First-principles data

RbNa$_2$Ag$_3$P$_2$ in No. 166 by GGA-PBEsol → bulk modulus K 35 GPa